First-principles data

KPt4SbTe3 (C2/m) by r2SCAN meta-GGA => volumetric mass density 8.45 g/cm3, E_hull (compound itself excluded from the hull) 85 meV per atom, cohesive energy (E_coh) 4.14 eV per atom, Fermi-level density of states 0.43 per eV per atom